DFT (r2SCAN) predicts that Si₂CGe (space group I4̄2d, #122) ((001) in-plane biaxial strain of -2.25%) has an out-of-plane strain normal to (001) of 1.665 %.
DFT-PBEsol gives Na₂TlInF₆ (space group R3, #146) ([0001], [112̄0] shear strain component = +3%) a lowest ω_opt(Γ) (< 0 if imaginary) of 50.63 cm^-1, an average high-frequency dielectric constant of 2.483 and a n∞ (orientational average) of 1.576.
DFT (r2SCAN) gives NaBO₂ (space group Cc, #9) a mass per unit volume of 2.125 g/cm^3, a ⟨dNN⟩ of 1.581 Å, a unit cell dimension b of 11.63 Å, a cell length c of 4.462 Å, a lattice parameter β (conventional cell) of 90.00 deg and an average distance from the Na site to its 2 nearest neighbors of 2.285 Å. As measured, NaBO2 (R-3c) has a density of 2464 kg/m³ (298 K).
DFT-PBEsol gives Ag₉Cu (space group P4/mmm, #123) an atomic volume of 16.1 Å³ per atom.